[r2SCAN+U+rVV10] trivanadium heptoxide (P1): mean Bader basin volume (V) = 7.5 Å³, mean Bader basin volume (O) = 16.1 Å³
[r2SCAN] CaRu4B4 (calcium ruthenium boride) (P42/nmc): states at the Fermi level = 0.79 per eV per atom
[r2SCAN] germania (Cc): electron density of states mass = 0.48 m_e, effective density of conduction states at 300 K = 8.4e+18 per cm³, distance to the next conduction band = 1.72 eV, hole mass = 5.5 m_e, hole density of states mass = 18 m_e, effective density of valence states at 300 K = 2e+21 per cm³
[r2SCAN+U] BaAgFeF7 (barium silver iron fluoride) (Cc): field gradient Vzz (Fe) = 2.59 ×10²¹ V/m², field gradient's asymmetry (Fe) = 0.07